BeCdSeTe [I212121] by DFT (r2SCAN) => volume 25 Å³/atom
MgScAu2 [P63/mmc] by DFT (PBEsol) => energy of formation -0.7 eV/atom
Hf2Ti2GeSi [P4mm] by DFT (PBEsol) => density of states within about 0.2 eV of the Fermi level 0.804 states/eV per atom, shear modulus (Hill average) 72.47 GPa, Young's modulus (Hill average) 186.6 GPa, elastic constant C11 191.2 GPa, elastic constant C12 136.5 GPa, elastic constant C13 90.17 GPa
Sr2Zr3O8 [C2/m] by DFT (PBEsol) => transverse speed of sound in a polycrystal 3.148 km/s, elastic Debye temperature 424.2 K
Cu3Au-type NiPt3 by DFT-LDA => energy of formation -0.1 eV/atom
HfTiZn2 [P4mm] by DFT (PBEsol) => volume 16 Å³/atom
CaRhSiN [P4/nmm] by hybrid DFT (HSE06) => volume 16 Å³/atom
Pb3CdTe4 [Pmmm], -2% biaxial strain in the (001) plane by DFT (r2SCAN) => volume 32 Å³/atom
Sc2BiSe [R-3m] by hybrid DFT (HSE06) => energy of formation -1.3 eV/atom
RuPtGa2 [Fm-3m] by TM (remark: doubtful) => mean Fermi velocity 4.483 10⁵ m/s
K2PbGeBr6 [R3], 3 GPa by DD-RSH-CAM => calculated band gap 2.9 eV
ScAlWO6 [P-31c] by MACE-MPA-0+D3(BJ) (machine-learned potential) => bulk modulus 201 GPa